According to r2SCAN+rVV10, the reaction Si-CH3 + HBr → Si-Br + CH4 of one molecule with one Si-CH3 bond in p-OSG (SiCOH) with 2 CH3 per 3 Si (cell composition Si27C18O45H54) (at one 1.84 Å bond picked for a low product, with the attacked Si bonded to 3 O and 1 C, and the leaving C to 3 H and 1 Si at angles of 110°, 111° and 111° to the bond, in the product) (remark: the glass is a bond-switching model) has a r(Si_attacked–Br_molecule) of 2.22 Å.
According to r2SCAN+rVV10, the reaction Si-H + HBr → Si-Br + H2 of one molecule with one Si-H bond in a-SiC:H (42 at.% H, Si40C44H60) (at one 1.48 Å bond picked as typical, with the attacked Si bonded to 1 H and 3 C, and the leaving H to 1 Si, in the product) (remark: the glass is a bond-switching model) has a r(Si_attacked–Br_molecule) of 2.30 Å.